Computed values

PBEsol on HSE06 geometries run on 4H-silicon carbide in P63mc, vanadium-for-Si substitution adjacent to a Be-for-Si substitution, 4H polytype, charge 0, spin 1/2, on the hexagonal site of Si and the quasi-cubic site of Si, about C1 symmetry, nucleus: V with 4 C at 1.85 to 1.97 Å, part of the defect, 4.45 Å from the atom with the most spin (remark: not checked against measurements) finished: eQV_zz/h (⁵¹V) = -3.78 MHz